Simulation summary

hexagonal Y3Sc3RhPbSi (P-6, #174) by DFT-r2SCAN → energy of mixing from Y3Sc3RhSi2 and Y3Sc3RhPb2 in the P-62m structure 5.662 meV/atom
rhombohedral Y8As3PS3 (R-3m, #166), point defect H_i^{0}, supercell size: 30 atoms, reference: pure elements by DFT-HSE06 (remark: doubtful: it includes the strain energy of another functional's geometry) → formation energy -0.56 eV
cubic intermetallic Sr2Ca6Ir (Fm-3m, #225), point defect Pd_Ir, 1/4 substitution by optB88-vdW (remark: doubtful: it includes the strain energy of another functional's geometry) → substitution energy -0.35 eV
monoclinic AlGa5Si6P6 (Cm, #8) by DFT (LDA) (remark: doubtful) → mean electron effective mass 0.32 m_e
CoNiCu (P4/nmm) by DFT-r2SCAN (remark: doubtful: it includes the strain energy of another functional's geometry) → formation energy 0.02 eV/atom
Ti4SnN2O (Amm2) by DFT (LDA) → density of states within about 0.4 eV of the Fermi level 0.524 states/eV per atom
triclinic AgZnAlSe3 (silver zinc aluminum selenide) (P1, #1) by DFT-r2SCAN → shear modulus (Hill average) 21.85 GPa, Young's modulus (Hill average) 58.50 GPa, Poisson's ratio (Hill average) 0.339, longitudinal speed of sound in a polycrystal 4.218 km/s, transverse speed of sound in a polycrystal 2.083 km/s, elastic Debye temperature 241.3 K
Ca2LaAg2Ge2 (calcium lanthanum silver germanide), (11-20)-cut slab, approximately 11 Å thick, indexed in the ordered unit cell, with Au on the outermost Ag sites by DFT-HSE06 → work function 3.26 eV
orthorhombic TlPS3(110) (Immm, #71), 10.2 Å thin film by DFT-HSE06 → mean distance to the nearest neighbour 2.255 Å, distance between the film's outermost nuclei 7.962 Å, shortest distance between two atoms 1.969 Å
cubic intermetallic Hf2CuGa(110) (Fm-3m, #225), 9.2 Å thin film by DFT (LDA) (remark: doubtful: it includes the strain energy of another functional's geometry) → surface energy 2.00 J/m2
W2FeB2 (P4/mbm), Se substituting for B, 1 in 12 by PET-OMat-S (machine-learned potential) → substitution energy 4.67 eV
orthorhombic Mg3SSe2(100) (Immm, #71), 7.6 Å thin film by DFT-HSE06 → calculated band gap 2.40 eV
orthorhombic SiS (Cmc2_1, #36), 2D form, layer count 1 by r2SCAN+D3(BJ) → mean distance to the nearest neighbour 2.150 Å, height between the outermost atoms 4.066 Å, lattice constant a 3.306 Å, lattice constant b 3.934 Å
trigonal Nb2CSTe (P3m1, #156) by SevenNet-l3i5+D3(BJ) (machine-learned potential) → volume 17.4 Å³/atom
trigonal PtCoGe (platinum cobalt germanide) (P3m1, #156) by DFT-HSE06 (remark: doubtful: it includes the strain energy of another functional's geometry) → formation energy -0.22 eV/atom
tetragonal intermetallic Zr2Co2Sn(101) (P4/mbm, #127), 11.9 Å thin film by SOGGA → density of states within about 0.2 eV of the Fermi level 0.890 states/eV per atom